DFT results

Calculations on an Al atom (bonded to O and 2 C, and to F of the surface) of intact adsorbed AlMe2(OiPr) on amorphous Al2O3 surface at a coverage of 7.2 F atoms per nm² (coverage 0.90 per nm²) with r2SCAN ΔSCF on r2SCAN+rVV10 geometries (remark: its lab check passed, but had no case like this; one small patch, and a learned potential made the glass; the surface is metastable, as it has a lower form; a bond of the surface opens) yield an Al 2p3/2 relative binding energy (substrate line set to zero) of -1.32 eV, an Al 2p3/2 core-level shift excluding final-state screening, relative to the same line of the substrate of -1.57 eV and a final-state contribution to the Al 2p3/2 core-level shift relative to the substrate peak of 0.25 eV.

Calculations on a surface Al atom (bonded to 3 N, and to F of the adsorbate; 0.1 Å above the adsorbate-free surface's top heavy atom; one of 2 alike) beside intact adsorbed BF3 on bare AlN(10-10) (coverage 1.08 per nm²) with PBEsol ΔSCF on r2SCAN+rVV10 geometries (remark: its lab check passed, but had no case like this; at best metastable, as a reacted form is lower; a bond of the surface opens) yield an Al 2p3/2 relative binding energy (substrate line set to zero) of 0.70 eV.